Q: What does rMS-RPBEl give for Ta2Nb2VC5 in R3m (+1.5% biaxial strain in the (0001) plane, other dimensions held)?
A: The average DOS within approximately ±0.2 eV of the Fermi level is 0.381 states/eV per atom.

Task: estimate the OFR2 result for Li3Pt7 in C2/m.
Answer: average DOS within approximately ±0.2 eV of the Fermi level 0.607 states/eV per atom

Task: estimate the HSE12s result for Al5Cu2NiIr2 in Cm.
Answer: average DOS within approximately ±0.2 eV of the Fermi level 0.325 states/eV per atom

Task: estimate the r²SCAN result for BiIn2Au3Co2 in Pmm2.
Answer: average DOS within approximately ±0.2 eV of the Fermi level 0.478 states/eV per atom, spin polarization P close to the Fermi level -41.68 % and maximum spin magnetic moment on a single atom 1.798 μB

Task: estimate the OFR2 result for PbCo in C2/m.
Answer: average DOS within approximately ±0.2 eV of the Fermi level 0.791 states/eV per atom

Q: What does TM give for Al3Pd4La in C2/m (ε_biax = -1% in the (0001) plane)?
A: The average DOS within approximately ±0.2 eV of the Fermi level is 0.526 states/eV per atom.

Q: What does HSE give for kotulskite (PdTe) in P63/mmc (+1.12% shear strain between [1-100] and [0001])?
A: The average DOS within approximately ±0.2 eV of the Fermi level is 0.359 states/eV per atom and the avg. Fermi velocity vF is 7.215 10⁵ m/s.

Q: What does r²SCAN give for Sr2MgHg3 in Cm?
A: The average DOS within approximately ±0.2 eV of the Fermi level is 0.663 states/eV per atom, the G_Hill is 11.40 GPa, the Hill-averaged Young's modulus is 30.90 GPa, the Poisson's ratio (Voigt–Reuss–Hill average) is 0.355, the longitudinal acoustic velocity (polycrystalline average) is 2.559 km s⁻¹ and the transverse acoustic velocity vT in polycrystalline form is 1.212 km s⁻¹.

Q: What does optB88-vdW give for AlPd3Ag5 in Imm2 (ε_biax = -1.2% in the (010) plane)?
A: The average DOS within approximately ±0.2 eV of the Fermi level is 0.275 states/eV per atom.

Task: estimate the r²SCAN result for Cr2Ta5 in R-3m (ε_biax = -1.5% in the (0001) plane).
Answer: average DOS within approximately ±0.2 eV of the Fermi level 1.063 states/eV per atom, strain energy Es 7.646 meV per atom and average in-plane normal stress (+ tensile, − compressive) -4.728 GPa

Q: What does LDA give for RuCu8 in I4/mmm?
A: The average DOS within approximately ±0.2 eV of the Fermi level is 0.677 states/eV per atom.

Q: What does rev-vdW-DF2 give for MoHfPtS6 in P3m1?
A: The average DOS within approximately ±0.2 eV of the Fermi level is 0.189 states/eV per atom.

Task: estimate the r²SCAN result for Ir2Nb3Zr3 in Pmm2 (applied [100]–[001] shear of +3.38%).
Answer: average DOS within approximately ±0.2 eV of the Fermi level 0.806 states/eV per atom, strain energy Es 2.839 meV per atom and shear stress component 1.495 GPa

Q: What does r²SCAN give for SnAgSb in P3m1 (ε_biax = +0.5% in the (0001) plane)?
A: The average DOS within approximately ±0.2 eV of the Fermi level is 0.428 states/eV per atom, the avg. Fermi velocity vF is 8.479 10⁵ m/s, the strain energy Es is 0.057 meV per atom and the average in-plane normal stress (+ tensile, − compressive) is 0.116 GPa.

Task: estimate the mBEEF result for Mo2TiSi3Ge3 in C2 (-1.2% [010] uniaxial strain).
Answer: average DOS within approximately ±0.2 eV of the Fermi level 0.369 states/eV per atom

Q: What does MS0 give for AlHf4CN4 in I4mm (cell parameters taken from Hf4CrCN4)?
A: The average DOS within approximately ±0.2 eV of the Fermi level is 0.194 states/eV per atom.

Q: What does r2SCAN+rVV10 give for NiPt4Al5 in P3m1?
A: The average DOS within approximately ±0.2 eV of the Fermi level is 0.383 states/eV per atom.

Task: estimate the GGA-PBEsol result for Ni4PdCo2 in I4mm.
Answer: average DOS within approximately ±0.2 eV of the Fermi level 1.331 states/eV per atom, spin polarization P close to the Fermi level -75.86 % and maximum spin magnetic moment on a single atom 1.797 μB

Q: What does GGA-PBEsol give for Cd4CuPd5 in P4/mmm (+1.5% [110] uniaxial strain)?
A: The average DOS within approximately ±0.2 eV of the Fermi level is 0.271 states/eV per atom, the strain energy Es is 1.122 meV per atom and the σ_uniaxial (tensile > 0) is 1.663 GPa.

Task: estimate the GGA-PBEsol result for Mn3NP in Cmcm.
Answer: average DOS within approximately ±0.2 eV of the Fermi level 0.611 states/eV per atom, spin polarization P close to the Fermi level -45.36 %, G_Hill 113.6 GPa, Hill-averaged Young's modulus 296.5 GPa, maximum spin magnetic moment on a single atom 1.886 μB and Poisson's ratio (Voigt–Reuss–Hill average) 0.306

Q: What does r2SCAN+D3(BJ)+SOC give for Au4Hf in I4/mmm?
A: The average DOS within approximately ±0.2 eV of the Fermi level is 0.317 states/eV per atom.

Q: What does LDA give for PtTiGeSi in Pmn21?
A: The average DOS within approximately ±0.2 eV of the Fermi level is 0.490 states/eV per atom.

Task: estimate the HSE result for CdPt2Sc in P4/mmm.
Answer: average DOS within approximately ±0.2 eV of the Fermi level 0.208 states/eV per atom and avg. Fermi velocity vF 10.06 10⁵ m/s

Q: What does SCAN give for Cu6NiGe in P-6m2 (cell parameters taken from PdCu6Ge)?
A: The average DOS within approximately ±0.2 eV of the Fermi level is 0.362 states/eV per atom.